DFT results

crystal & symmetry & system & method & remark & result \\
\hline
HfO2 & Pca21 & N on O's site next to N on O's site & hybrid DFT (HSE06) & another spin is within 0.1 eV & total magnetisation (charge state +2) 0 μ_B \\
baddeleyite (ZrO$_{2}$) & - & Ti-for-Zr substitution adjacent to an Y-for-Zr substitution & hybrid DFT (HSE06) & the host may rearrange around Ti_Zr–Y_Zr(+1) & total magnetisation (charge state +1) 2 μ_B \\
α-quartz SiO$_{2}$ & P3$_{2}$21 & S-for-O substitution adjacent to Na at an interstitial site & hybrid DFT (HSE06) & S_O–Na_i(+3) may not be converged; the host may rearrange around S_O–Na_i(+3) & total magnetisation (charge state +3) 0 μ_B \\